When wz-GaN with a cation-site La concentration of 33.3% (fully relaxed, single Ga₃₂La₁₆N₄₈ SQS) is calculated with LDA (remark: not checked against measurements), the kt2 (electromechanical coupling) is 3.3 %.
We ran GGA-PBEsol on Mg and Si co-doped wurtzite GaN (4.17% and 4.17% of cation sites, respectively) (fully relaxed, single Ga₄₄Mg₂Si₂N₄₈ SQS) (remark: not checked against measurements) and found that its kt2 (electromechanical coupling) is 1.6 %.
We ran GGA-PBEsol on Li and Zr co-doped wurtzite GaN (12.5% and 25% of cation sites, respectively) (fully relaxed, single Ga₃₀Zr₁₂Li₆N₄₈ SQS) (remark: not checked against measurements) and found that its kt2 (electromechanical coupling) is 22.2 %.
When wurtzite AlN doped with Zr (6.25% of cation sites), charge-compensated by cation vacancies (2.08% of cation sites) ((0001) growth plane, +2% biaxial strain, disorder represented by a single quasi-random Al₄₄Zr₃N₄₈ supercell) is calculated with LDA (remark: the same calculation in r2SCAN+rVV10 missed its lab check), the kt2 (electromechanical coupling) is 20.7 %.
We ran HSE06 on Li and Y co-doped wurtzite ZnO (4.17% and 4.17% of cation sites, respectively) (fully relaxed, single Zn₄₄Li₂Y₂O₄₈ SQS) (remark: not checked against measurements) and found that its kt2 (electromechanical coupling) is 10.6 %.
We ran GGA-PBEsol on wz-GaN with a cation-site Y concentration of 33.3% ((0001) growth plane, -1% biaxial strain, disorder represented by a single quasi-random Ga₃₂Y₁₆N₄₈ supercell) (remark: not checked against measurements) and found that its kt2 (electromechanical coupling) is 8.6 %.
When Be and Hf co-doped wurtzite GaN (12.5% and 12.5% of cation sites, respectively) (fully relaxed, single Ga₃₆Be₆Hf₆N₄₈ SQS) is calculated with r²SCAN (remark: not checked against measurements), the kt2 (electromechanical coupling) is 7.3 %.
When wz-Al₀.₆₇Sc₀.₃₃N with a cation-site B concentration of 8.33% ((0001) growth plane, -3% biaxial strain, disorder represented by a single quasi-random Al₂₈Sc₁₆B₄N₄₈ supercell) is calculated with LDA (remark: the same calculation in r2SCAN+rVV10 missed its lab check), the kt2 (electromechanical coupling) is 6.6 %.
We ran r²SCAN on w-Al₀.₇₅Sc₀.₂₅N with 2.08% As on the anion sublattice (fully relaxed, single Al₃₆Sc₁₂N₄₇As SQS) (remark: the same calculation in r2SCAN+rVV10 missed its lab check) and found that its kt2 (electromechanical coupling) is 13.5 %.
We ran r2SCAN+rVV10 on Li and B co-doped wurtzite ZnO (8.33% and 8.33% of cation sites, respectively) (fully relaxed, single Zn₄₀Li₄B₄O₄₈ SQS) (remark: not checked against measurements) and found that its kt2 (electromechanical coupling) is 11.9 %.
We ran GGA-PBEsol on Mg and Sn co-doped wurtzite AlN (4.17% and 4.17% of cation sites, respectively) (fully relaxed, single Al₄₄Mg₂Sn₂N₄₈ SQS) (remark: the same calculation in r2SCAN+rVV10 missed its lab check) and found that its kt2 (electromechanical coupling) is 7.9 %.
We ran GGA-PBEsol on wurtzite-phase Al₀.₇₅Sc₀.₂₅N in which 2.08% of the anions are replaced by carbon and 2.08% by oxygen (fully relaxed, single Al₃₆Sc₁₂CN₄₆O SQS) (remark: the same calculation in r2SCAN+rVV10 missed its lab check) and found that its kt2 (electromechanical coupling) is 19.4 %.
When wz-Ga₀.₇₅Sc₀.₂₅N with a cation-site La concentration of 16.7% (fully relaxed, single Ga₂₈Sc₁₂La₈N₄₈ SQS) is calculated with GGA-PBEsol (remark: not checked against measurements), the kt2 (electromechanical coupling) is 8.8 %.
We ran GGA-PBEsol on Zn and Ti co-doped wurtzite AlN (8.33% and 8.33% of cation sites, respectively) ((0001) growth plane, +2% biaxial strain, disorder represented by a single quasi-random Al₄₀Zn₄Ti₄N₄₈ supercell) (remark: the same calculation in r2SCAN+rVV10 missed its lab check) and found that its kt2 (electromechanical coupling) is 16.4 %.
When wurtzite ZnO doped with Al (8.33% of cation sites), charge-compensated by cation vacancies (4.17% of cation sites) (fully relaxed, single Zn₄₂Al₄O₄₈ SQS) is calculated with r²SCAN (remark: not checked against measurements), the kt2 (electromechanical coupling) is 8.6 %.
When wz-Al₀.₇₅Sc₀.₂₅N with a cation-site La concentration of 16.7% ((0001) growth plane, -3% biaxial strain, disorder represented by a single quasi-random Al₂₈Sc₁₂La₈N₄₈ supercell) is calculated with r2SCAN+rVV10 (remark: this method missed its lab check), the kt2 (electromechanical coupling) is 3.7 %.